Computed values

Within LDA, orthorhombic Pb1 S2 Sn1 (space group Amm2) is found to have a ΔEf of -0.6 eV per atom.
Within SevenNet-l3i5 (machine-learned potential), BaMgHg2Al2 (space group P-3m1) is found to have a ΔEf of -0.2 eV per atom.
Within RPA@r²SCAN, rhombohedral Au1 Bi1 Te2 (space group R-3m) is found to have a ΔEf of 0.0 eV per atom.
Within LDA, TlGaPBi (space group Cc) is found to have a ΔEf of 0.0 eV per atom.